According to DFT-HSE06, PbHg3Te4 (R3m) has a formation energy of -0.26 eV per atom.

At the DFT-r2SCAN level, Pb4GeS5 (I4) shows a density of 6.863 g/cm³, a mean distance to the nearest neighbour of 2.777 Å, a lattice constant a of 9.292 Å, a lattice constant c of 5.950 Å and a mean distance from the S site to its first shell of neighbours of 2.928 Å.

According to DFT-PBEsol, In4BiS3 (I4/mmm) has a volume of 24.0 Å³ per atom.

At the rev-vdW-DF2 level, Zr8W (I4/mmm) shows a density of states within about 0.2 eV of the Fermi level of 1.494 states/eV per atom.

According to DFT-HSE06, NbNiSi3 (Cmmm) (uniaxial strain ε = -0.8% along [001]) has a volume of 14.0 Å³ per atom.

According to DFT-r2SCAN, Rh3Zn (Imm2) (biaxially strained by +0.75% in the (100) plane) has a lattice constant a of 2.706 Å, a lattice constant b of 8.686 Å, a lattice constant c of 4.698 Å, a density of 11.25 g/cm³, a mean distance to the nearest neighbour of 2.642 Å and a shortest distance from Zn to its first shell of neighbours of 2.640 Å.

At the DFT-PBEsol level, CrPd3 (I4/mmm) (biaxially strained by -1.6% in the (001) plane) shows a net magnetic moment of 0.64 μB per atom.

According to vdW-DF, Ta2CrRu (P4/mmm) has a computed band gap of 0.00 eV.